First-principles data

Formula	Symmetry	Method	Result
Ta2Nb5Au	I4/mmm	r2SCAN	ε2^inter(0.5 eV) 102; ε2^inter(0.75 eV) 95; ε2^inter(1 eV) 72; ε2^inter(1.25 eV) 41; ε2^inter(1.5 eV) 29; ε2^inter(2 eV) 27
Sc4GaAlN2	P-6m2	r2SCAN	3p orbital population per Al atom (occupied states) 2.4; centroid of the occupied Al 3p PDOS (EF = 0) -2.02 eV; 2p orbital population per N atom (occupied states) 4.2; centroid of the occupied N 2p PDOS (EF = 0) -4.04 eV
NaLi2Np3Se6	C2/m	r2SCAN	Np spin moment magnitude (with SOC) 3.56 μB; total spin moment M_spin with spin–orbit coupling (SOC) 3.88 μB per formula unit
K2NaCo2F7	C2	r²SCAN+U	E(VB) − E(VB−1) in the spin channel of the valence-band maximum 0.00 eV